Calculated properties

## TaTi (Pm-3m), (110) surface, 11.6 Å film
rev-vdW-DF2 results
mean density of states in a window of roughly ±0.2 eV centred on E<sub>F</sub>: 1.821 states/eV per atom

## CaMnCoP2 (I-4m2), (100) surface, 5.7 Å film
PW91 results
remark: doubtful
calculated band gap E<sub>g</sub>: 0.00 eV

## Sb<sub>6</sub>Se<sub>2</sub>Te<sub>7</sub> (C2/m, #12)
PET-OMat-S+D3(BJ) (machine-learned potential) results
E<sub>f</sub>: -0.15 eV/atom

## ZrTa2C3 (Immm), (001) surface, 9.6 Å film
SevenNet-l3i5 (machine-learned potential) results
surface energy per unit area: 2.94 J/m²